DFT results

barium titanium ruthenium oxide (Ba4TiRu3O12) (R-3m, #166), (01-12)-oriented surface, BaO-terminated, with BaO2 beneath, from the bulk band edges by r²SCAN => E_vac − E_VBM 2.87 eV
BaNi(SO4)2 (C2/m), (100) surface, ending in O over O and S, from the bulk band edges by HSE06 => E_vac − E_VBM 8.83 eV
strontium arsenide (Sr3As4) (Fdd2, #43), (100)-oriented surface, terminated by 2 As, with 3 Sr beneath, from the bulk band edges by r²SCAN+rVV10 => E_vac − E_VBM 4.00 eV
strontium magnesium fluoride (SrMgF4) (Cmcm, #63), (010)-oriented surface, terminated by 2 F, with Sr beneath, from the bulk band edges by HSE06 => E_vac − E_VBM 10.35 eV
bismuth tantalum oxide (BiTaO4) (P-1, #2), (001)-oriented surface, O-terminated, with Bi, O, O, Ta and O beneath, from the bulk band edges by r²SCAN => E_vac − E_VBM 6.28 eV
Ga4NbO8 (C2/m), (20-1) surface, ending in O over Ga, from the bulk band edges by HSE06 => E_vac − E_VBM 6.41 eV
bismuth nickel oxide (BiNiO3) (P-1, #2), (-112)-oriented surface, terminated by half a plane of O, with half a plane of O, 2 O and O beneath, from the bulk band edges by r²SCAN+U => E_vac − E_VBM 5.88 eV
(110) Ba3Sb2O surface (Pbam, #55), Ba-terminated, with Ba and Sb beneath, from the bulk band edges by HSE06 => E_vac − E_VBM 2.83 eV
(110) In2TeS4 surface (I4/m, #87), terminated by half a plane of Te, with S beneath, from the bulk band edges by r²SCAN+rVV10 => E_vac − E_VBM 5.71 eV
(100) Y4N2Te3 surface (P21/c, #14), Te-terminated, with Te and Y beneath, from the bulk band edges by HSE06 => E_vac − E_VBM 5.34 eV
(101) Cu2InBSe4 surface (I-4, #82), Cu-terminated, with Se beneath, from the bulk band edges by r²SCAN => E_vac − E_VBM 5.13 eV
(001) SiSeS surface (C2/m, #12), Se-terminated, with S beneath, from the bulk band edges by HSE06 => E_vac − E_VBM 6.35 eV